Simulation summary

According to HSE06, a Br substitutional on S (Br_S) (site 1 of 3) in trigonal Cd5ZnS6 (P31m) (1 in every 18 substituted) has a calculated widest gap near the Fermi level of 2.148 eV and a calculated gap between filled and empty levels of 0.000 eV. At the OFR2 level, tetragonal Ta5Mo2 (I4/mmm) shows a density of states within about 0.2 eV of the Fermi level of 1.028 states/eV per atom. According to HSEsol, trigonal Nb3WMn8 (P3m1) has a density of states within about 0.4 eV of the Fermi level of 0.886 states/eV per atom. At the LDA level, Sc2GeN (P63/mmc) (remark: doubtful: it includes the strain energy of another functional's geometry) shows a formation energy of -1.70 eV/atom. At the PBEsol level, a Hf substitutional on Ta (Hf_Ta) in 1:2 ordered perovskite barium magnesium tantalate (1 in every 6 substituted) shows a net spin moment of the cell of 1 μB and a largest spin moment on one atom of 0.111 μB. According to PBEsol, the (10-10) face of hexagonal HfPdSi (P-62m) (7.6 Å thick film) has a work function of 4.20 eV. At the PBEsol level, orthorhombic PtSnSe (Pca2_1) shows a shear modulus (Hill average) of 59.83 GPa, a Young's modulus (Hill average) of 154.4 GPa, a Poisson's ratio (Hill average) of 0.290, a longitudinal speed of sound in a polycrystal of 4.373 km/s and a transverse speed of sound in a polycrystal of 2.378 km/s. At the PBEsol level, Ir2BiAsS2 (P21) shows a longitudinal speed of sound in a polycrystal of 4.986 km/s, a transverse speed of sound in a polycrystal of 2.837 km/s and an elastic Debye temperature of 360.2 K. According to PBEsol, the (11-20) face of trigonal Si4CGe3 (P3m1) (7.4 Å thick film) has a surface energy of 0.60 J/m2. At the r²SCAN level, orthorhombic In2Au4BiSb (Pmm2) shows a density of states within about 0.4 eV of the Fermi level of 0.366 states/eV per atom and an energy of mixing from InAu2Bi and InAu2Sb in the Pmma structure of -3.459 meV/atom. At the r²SCAN level, Ga substituting for Zn in ilmenite-type ZnSiO3 (R-3) (1 in 8) shows a substitution energy of 2.11 eV. At the PBEsol level, Sn substituting for Sb in Y4SbAsSe2 (P2/m) (1 in 4) shows a density of states within about 0.4 eV of the Fermi level of 0.332 states/eV per atom. According to PBEsol, B substituting for C in CaLa2CBi (P4/mmm) (16.7% B) has a density of states within about 0.4 eV of the Fermi level of 0.590 states/eV per atom. At the r²SCAN level, the (001) face of tetragonal MgZrSb (I4/mmm) (22.1 Å thick film) shows a density of states within about 0.2 eV of the Fermi level of 0.495 states/eV per atom. At the PBEsol level, the (100) face of schreibersite (Fe2NiP) (8.9 Å thick film) shows a density of states within about 0.2 eV of the Fermi level of 0.887 states/eV per atom, a spin polarisation near the Fermi level of -34.69 % and a largest spin moment on one atom of 2.671 μB. At the SCAN+rVV10 level, a film, in (100) orientation, of Mg4Pt2Ga3 (~14 Å thick, indexed on the ordered crystal's axes, outermost Mg replaced by Al) shows a work function of 4.27 eV.